HSE06 + spin-orbit coupling predicts that an Al₀.₂₅In₀.₇₅As/Ga₀.₀₆₂₅In₀.₉₃₇₅P heterostructure, pseudomorphic on InP(001) has a CBO (Ga0.0625In0.9375P relative to Al0.25In0.75As) of 0.123 eV, a VBO (Al0.25In0.75As relative to Ga0.0625In0.9375P) of 0.364 eV, a computed bandgap of Al0.25In0.75As of 0.878 eV and a computed bandgap of Ga0.0625In0.9375P of 1.36 eV.